a-SiO2 with a surface OH coverage of 4.1 per nm², dicarbonyl(cyclopentadienyl)(ethyl)ruthenium adsorbed on a full inhibitor layer of (dimethylamino)trimethylsilane (bound by SiMe3(NMe2) + H* → SiC3H9* + C2H7N; 2.8 per nm²), less one molecule per cell,, 1.45 nm² periodic slab model / HSE06-D3(BJ)//r2SCAN+rVV10 (remark: not checked against measurements; one patch of a glass that a learned potential made; the slab has a lower form) / molecular adsorption energy (negative if bound): -0.81 eV